Calculated properties

formula  system  functional  remark  result
otherwise H-covered 3C-SiC(001)-2×1  reaction CH3* + H* → CH2* + H2(g) (elimination from an adsorbed fragment; the group's H leaves with the other site's H) at the two atoms of one dimer (Si-CH3 and Si-H), 1.52 nm² cell  transition-state theory on r²SCAN+rVV10  not checked against measurements; a spin crossing wasn't calculated  log10(k/s⁻¹) at 1100 °C 2.2; log10(k/s⁻¹) at 1350 °C 4.1; log10(k/s⁻¹) at 1600 °C 5.6
bare Ta(110) surface  reaction GaMe3 → GaMe2* + Me* (dissociative adsorption), 1.23 nm² surface cell  transition-state theory on rev-vdW-DF2//r²SCAN+rVV10  r2SCAN+rVV10 missed its lab check on barriers  log10 k$_{ads}$→TS (k in s⁻¹) at 100 °C 11.6; log10 k$_{ads}$→TS (k in s⁻¹) at 200 °C 11.8; log10 k$_{ads}$→TS (k in s⁻¹) at 300 °C 12.0; log10 k$_{ads}$→TS (k in s⁻¹) at 400 °C 12.1
hydroxylated hexagonal La2O3(0001), with 10.0 OH per nm²  reaction O-H* + O-ZrCl3* → (O)2ZrCl2* + HCl (later ligand exchange; following O-H* + ZrCl4 → O-ZrCl3* + HCl; the grafted Zr is bonded to one O and two OH of the surface), 1.20 nm² cell  transition-state theory on RPBE//r²SCAN+rVV10  r2SCAN+rVV10 missed its lab check on barriers; a lower path may exist; may be largely strain; other bonds change too; the products lie above the transition state  log10(k/s⁻¹) at 100 °C -6.9; log10(k/s⁻¹) at 200 °C -2.6; log10(k/s⁻¹) at 300 °C 0.2; log10(k/s⁻¹) at 400 °C 2.2
hydroxylated α-Al2O3(0001), with 15.3 bridging OH per nm²  reaction O-H* + O-La(OH)2* → (O)2La(OH)* + H2O (condensation; following O-H* + LaCp3 → O-La(C5H5)2* + CpH and then O-La(C5H5)2* + H2O → O-La(C5H5)(OH)* + CpH and then O-La(C5H5)(OH)* + H2O → O-La(OH)2* + CpH; the grafted La is bonded to one O and two OH of the surface), 1.37 nm² cell  transition-state theory on rev-vdW-DF2//r²SCAN+rVV10  not checked against measurements; the products lie above the transition state  log10 of the barrier-crossing rate constant (k in s⁻¹) at 100 °C 5.5; log10 of the barrier-crossing rate constant (k in s⁻¹) at 200 °C 7.0; log10 of the barrier-crossing rate constant (k in s⁻¹) at 300 °C 7.9; log10 of the barrier-crossing rate constant (k in s⁻¹) at 400 °C 8.6
clean Si(001)-2×1  reaction GeH3C4H9(g) → GeH2C4H9* + H* (dissociative adsorption) at neighbouring atoms of two dimers in one row (bare Si and bare Si), 2.36 nm² cell  transition-state theory on r²SCAN+rVV10  this method missed its lab check on barriers; a state with two lone dangling bonds may have a lower, spin-polarized form  log10 surface reaction rate constant (s⁻¹, from the adsorbed state, 400 °C) 9.9; log10 surface reaction rate constant (s⁻¹, from the adsorbed state, 600 °C) 10.5; log10 surface reaction rate constant (s⁻¹, from the adsorbed state, 800 °C) 10.8; log10 surface reaction rate constant (s⁻¹, from the adsorbed state, 1000 °C) 11.1
hydroxylated monoclinic ZrO2(001), with 7.5 bridging OH per nm²  reaction O-H* + AlCl3 → O-AlCl2* + HCl (first ligand exchange), 1.07 nm² cell  transition-state theory on r²SCAN+rVV10  this method missed its lab check on barriers; a higher saddle may lie on the way; a lower path may exist  log10 k$_{ads}$→TS (k in s⁻¹) at 100 °C 2.5; log10 k$_{ads}$→TS (k in s⁻¹) at 200 °C 5.0; log10 k$_{ads}$→TS (k in s⁻¹) at 300 °C 6.6; log10 k$_{ads}$→TS (k in s⁻¹) at 400 °C 7.8
Ge(111) with a monolayer of H (one on each outermost Ge atom)  etch step (*Ge)GeHCl2 → *GeH + GeCl2(g) (GeCl2 leaving), 1.25 nm² surface cell  transition-state theory on HSE06-D3(BJ)//r²SCAN+rVV10  r2SCAN+rVV10 missed its lab check on barriers  log10 of the barrier-crossing rate constant in s⁻¹ at 25 °C -15.7; log10 of the barrier-crossing rate constant in s⁻¹ at 250 °C -3.4; log10 of the barrier-crossing rate constant in s⁻¹ at 600 °C 3.1
otherwise bare Si$_{0.5}$Ge$_{0.5}$(001)-2×1 surface, biaxially strained by −2.0% to match the in-plane lattice of Si  reaction SiHCl* → SiCl* + H* (decomposition of an adsorbed fragment; the group's H moves to a surface Si atom that is two bonds from its site) bridging the two atoms of one dimer (Si and Si), 2.36 nm² surface cell  transition-state theory on r²SCAN+rVV10  this method missed its lab check on barriers; one random arrangement of the alloy  log10(k/s⁻¹) at 400 °C 4.9; log10(k/s⁻¹) at 600 °C 6.8; log10(k/s⁻¹) at 800 °C 8.0; log10(k/s⁻¹) at 1000 °C 8.9
(101) face of α-cristobalite (SiO$_2$) bearing 4.9 single silanols (≡Si–OH) per square nanometre  reaction O-SnMe3* + H2O → O-SnMe2(OH)* + CH4 (co-reactant's ligand exchange; following O-H* + SnMe4 → O-SnMe3* + CH4; the grafted Sn is bonded to one O of the surface), 1.63 nm² supercell  transition-state theory on rev-vdW-DF2//r²SCAN+rVV10  r2SCAN+rVV10 missed its lab check on barriers  log10 surface reaction rate constant (s⁻¹, from the adsorbed state, 300 °C) 1.0; log10 surface reaction rate constant (s⁻¹, from the adsorbed state, 400 °C) 2.8
hydroxylated bixbyite In2O3(111), with 3.4 bridging OH per nm²  reaction O-SnBr3* + H2O → O-SnBr2(OH)* + HBr (co-reactant's ligand exchange; following O-H* + SnBr4 → O-SnBr3* + HBr; the grafted Sn is bonded to one O and one OH of the surface), 1.78 nm² cell  transition-state theory on RPBE//r²SCAN+rVV10  r2SCAN+rVV10 missed its lab check on barriers; a higher saddle may lie on the way; a lower path may exist; the barrier may be largely the molecule's release from another site  log10 k$_{ads}$→TS (k in s⁻¹) at 400 °C 4.9
AlN(10-10), with one NH2 on each top Al and one H on each top N  reaction N-H* + AlH3(NEtMe2) → N-AlH2(NEtMe2)* + H2 (first ligand exchange), 0.93 nm² cell  transition-state theory on rev-vdW-DF2//r²SCAN+rVV10  r2SCAN+rVV10 missed its lab check on barriers; a higher saddle may lie on the way  log10 surface reaction rate constant (s⁻¹, from the adsorbed state, 100 °C) 2.9; log10 surface reaction rate constant (s⁻¹, from the adsorbed state, 200 °C) 5.0; log10 surface reaction rate constant (s⁻¹, from the adsorbed state, 300 °C) 6.4; log10 surface reaction rate constant (s⁻¹, from the adsorbed state, 400 °C) 7.3
β-Si$_3$N$_4$(10-10) surface with 4.5 NH$_2$ groups and 4.5 NH groups per nm²  etch step (*N)3Si(OH) + H2O(g) + H2O(g) → (*N)2Si(OH)2 + *NH + H2O(g) (H2O breaking the Si-N back bond, with a second H2O as the proton's relay), 1.32 nm² surface cell  transition-state theory on HSE06-D3(BJ)//r²SCAN+rVV10 with a ωB97M-V cluster correction  r2SCAN+rVV10 missed its lab check on barriers  log10 of the elementary-step rate constant in s⁻¹ from the adsorbed state at T = 25 °C -34.7; log10 of the elementary-step rate constant in s⁻¹ from the adsorbed state at T = 250 °C -15.0; log10 of the elementary-step rate constant in s⁻¹ from the adsorbed state at T = 600 °C -4.5
rutile SnO$_2$(110), hydroxylated with 4.7 terminal OH/nm² and 4.7 bridging OH/nm²  reaction OH* + NH3 → NH2* + H2O (surface group's replacement), 1.29 nm² surface cell  transition-state theory on r²SCAN+rVV10  not checked against measurements; sensitive to the slab's thickness  log10 k$_{ads}$→TS (k in s⁻¹) at 300 °C -7.2; log10 k$_{ads}$→TS (k in s⁻¹) at 400 °C -4.3
GaAs (001) (beta2(2x4) reconstruction, otherwise clean)  reaction C2H5* + H* → C2H6(g) (recombinative desorption) at a threefold atom at the trench's edge and the dimer atom that it bears (Ga-C2H5 and As-H), 2.55 nm² surface cell  transition-state theory on HSE06-D3(BJ)//r²SCAN+rVV10  r2SCAN+rVV10 missed its lab check on barriers; a higher saddle may lie on the way; the surface rearranged as it relaxed  log10(k/s⁻¹) at 400 °C 0.2; log10(k/s⁻¹) at 550 °C 2.5; log10(k/s⁻¹) at 700 °C 4.2
bare Al(111) surface  reaction Cl* + SiH3* → SiH3Cl (ligand's removal by a reducing agent's fragment; following SiH3Cl → SiH3* + Cl*; the grafted Si is bonded to one Al of the surface), 1.10 nm² surface cell  transition-state theory on rev-vdW-DF2//r²SCAN+rVV10  not checked against measurements; its electronic state is in doubt  log10(k/s⁻¹) at 100 °C -3.0; log10(k/s⁻¹) at 200 °C 0.1; log10(k/s⁻¹) at 300 °C 2.2; log10(k/s⁻¹) at 400 °C 3.6
hydroxylated monoclinic HfO2(001), with 7.6 bridging OH per nm²  reaction O-H* + O-Zr(NMe2)3* → (O)2Zr(NMe2)2* + HNMe2 (later ligand exchange; following O-H* + Zr(NMe2)4 → O-Zr(NMe2)3* + HNMe2; the grafted Zr is bonded to two O and one OH of the surface), 1.06 nm² cell  transition-state theory on HSE06-D3(BJ)//r²SCAN+rVV10  r2SCAN+rVV10 missed its lab check on barriers  log10 of the barrier-crossing rate constant (k in s⁻¹) at 100 °C 7.0; log10 of the barrier-crossing rate constant (k in s⁻¹) at 200 °C 8.1; log10 of the barrier-crossing rate constant (k in s⁻¹) at 300 °C 8.9; log10 of the barrier-crossing rate constant (k in s⁻¹) at 400 °C 9.4
3/4-ML F-covered GaN(0001) (ML = one F per top Ga)  ligand transfer F* + Hacac → acac* + HF, which hands acac to a top Ga atom (originally bonded to 3 N and 3 F), 1.40 nm² surface cell  transition-state theory on ωB97M-V//r²SCAN+rVV10  r2SCAN+rVV10 missed its lab check on barriers; a higher saddle may lie on the way; other bonds change too; the barrier may be largely the molecule's release from another site; the polar slab has an unscreened field; the products lie above the transition state  log10 k$_{ads}$→TS (s⁻¹) at 150 °C, adsorbed state as reactant 8.3; log10 k$_{ads}$→TS (s⁻¹) at 250 °C, adsorbed state as reactant 9.1; log10 k$_{ads}$→TS (s⁻¹) at 350 °C, adsorbed state as reactant 9.7
amorphous Si2N2O with 1.7 NH2, 3.4 OH and 3.4 NH per nm²  etch step (*NH)2(*O)Si(OH) + HF(g) + HF(g) → (*NH)(*O)SiF(OH) + *NH2 + HF(g) (HF breaking the Si-N back bond, with a second HF as the proton's relay), at the Si that starts bonded to O at 1.62, O at 1.66, N at 1.70 and N at 1.73 Å, whose 1.73 Å bond breaks, 1.18 nm² cell  transition-state theory on rev-vdW-DF2//r²SCAN+rVV10  r2SCAN+rVV10 missed its lab check on barriers; a higher saddle may lie on the way; its edge-sharing tetrahedra may be unusually reactive; one patch of a glass that a learned potential made; one site of one small amorphous model; the surface is metastable, as it has a lower form  log10 of the elementary-step rate constant in s⁻¹ from the adsorbed state at T = 25 °C -4.1; log10 of the elementary-step rate constant in s⁻¹ from the adsorbed state at T = 250 °C 3.2; log10 of the elementary-step rate constant in s⁻¹ from the adsorbed state at T = 600 °C 7.1
fluorinated w-ZnO(10-10) (11.9 F/nm²)  ligand transfer F* + SiBr(CH3)3 → Br* + SiF(CH3)3, which hands Br to a top Zn atom (originally bonded to 4 F and 1 O), 1.34 nm² surface cell  transition-state theory on rev-vdW-DF2//r²SCAN+rVV10  r2SCAN+rVV10 missed its lab check on barriers; the barrier may be largely the molecule's release from another site; the surface is metastable, as it has a lower form  log10 k$_{ads}$→TS (s⁻¹) at 150 °C, adsorbed state as reactant 4.1; log10 k$_{ads}$→TS (s⁻¹) at 250 °C, adsorbed state as reactant 5.7; log10 k$_{ads}$→TS (s⁻¹) at 350 °C, adsorbed state as reactant 6.8
otherwise clean GaN(10-10) slab with a single Si atom in the nearest like top site that has no bond to the site  reaction CH3* + H* → CH4(g) (recombinative desorption) at two bonded surface atoms (Ga-CH3 and N-H), 1.32 nm² surface cell  transition-state theory on RPBE//r²SCAN+rVV10  r2SCAN+rVV10 missed its lab check on barriers  log10(k/s⁻¹) at 700 °C 1.6; log10(k/s⁻¹) at 900 °C 3.6; log10(k/s⁻¹) at 1100 °C 5.0
otherwise clean GaAs(110)  reaction H* + H* → H2(g) (recombinative desorption) at two bonded surface atoms (Al-H and As-H), 1.35 nm² cell  transition-state theory on r²SCAN+rVV10  this method missed its lab check on barriers; a higher saddle may lie on the way  log10(k/s⁻¹) at 400 °C 4.3; log10(k/s⁻¹) at 550 °C 5.9; log10(k/s⁻¹) at 700 °C 7.0
hydroxylated β-Ga2O3(010), with 5.8 terminal OH and 5.8 bridging OH per nm²  reaction O-InCl2* + H2O → O-InCl(OH)* + HCl (co-reactant's ligand exchange; following O-H* + InCl3 → O-InCl2* + HCl; the grafted In is bonded to one O and two OH of the surface), 1.37 nm² cell  transition-state theory on HSE06-D3(BJ)//r²SCAN+rVV10  r2SCAN+rVV10 missed its lab check on barriers; the barrier may be largely the molecule's release from another site; the products lie above the transition state  log10 k$_{ads}$→TS (k in s⁻¹) at 300 °C 3.4; log10 k$_{ads}$→TS (k in s⁻¹) at 400 °C 4.8
F-covered RuAl(110) (1.0 F/nm² on the terrace)  etch step *RuF3 + *F → RuF4(g) (the Ru is an adatom, and takes F from the terrace), 1.00 nm² surface cell  transition-state theory on rev-vdW-DF2//r²SCAN+rVV10  not checked against measurements; a higher saddle may lie on the way; its electronic state is in doubt; r2SCAN+rVV10's magnetism here may be an artefact; the products lie above the transition state  log10(k/s⁻¹) for barrier crossing at 25 °C -6.2; log10(k/s⁻¹) for barrier crossing at 250 °C 2.0; log10(k/s⁻¹) for barrier crossing at 600 °C 6.4
clean Si(001)-2×1 with +1.5% in-plane biaxial strain  reaction Bi (second layer) + Si (top layer) → Bi (top layer) + Si (second layer) (direct exchange between the top two layers; the two bonded atoms swap places directly, with no adatom or vacancy to help), 2.44 nm² surface cell  transition-state theory on RPBE//r²SCAN+rVV10  not checked against measurements; a bare dimer is flat rather than buckled in some state; on this stretched face a flat dimer may be lower  log10(k/s⁻¹) from an intermediate at 400 °C 7.5; log10(k/s⁻¹) from an intermediate at 600 °C 8.7; log10(k/s⁻¹) from an intermediate at 800 °C 9.5; log10(k/s⁻¹) from an intermediate at 1000 °C 10.1
bare bixbyite Y$_2$O$_3$(111) surface  ligand transfer O* + COF2 → O-COF* + F*, which hands F to a top Y atom (originally bonded to 5 O), 1.94 nm² surface cell  transition-state theory on r²SCAN+rVV10  not checked against measurements; a higher saddle may lie on the way; the saddle covers only a later part of the step  log10 k$_{ads}$→TS (s⁻¹) at 150 °C, adsorbed state as reactant 4.2; log10 k$_{ads}$→TS (s⁻¹) at 250 °C, adsorbed state as reactant 6.0; log10 k$_{ads}$→TS (s⁻¹) at 350 °C, adsorbed state as reactant 7.3
(100) facet of HfF$_4$  ligand transfer F* + Sn(CH3)4 → CH3* + SnF(CH3)3, which hands CH3 to a top Hf atom (originally bonded to 6 F), 1.52 nm² surface cell  transition-state theory on HSE06-D3(BJ)//r²SCAN+rVV10  r2SCAN+rVV10 missed its lab check on barriers; the products lie above the transition state  log10 k$_{ads}$→TS (s⁻¹) at 150 °C, adsorbed state as reactant 4.8; log10 k$_{ads}$→TS (s⁻¹) at 250 °C, adsorbed state as reactant 6.0; log10 k$_{ads}$→TS (s⁻¹) at 350 °C, adsorbed state as reactant 6.9